With r2SCAN+rVV10, we obtain for Cs2PbTeSe (P21/m) a band centre from the valence band top (filled shells, Te 5s) of -9.89 eV, an electrons per atom (filled shells, Te 5p) of 4.8, a band centre from the valence band top (filled shells, Te 5p) of -1.16 eV, an electrons per atom (filled shells, Se 4p) of 5.0 and a band centre from the valence band top (filled shells, Se 4p) of -1.12 eV.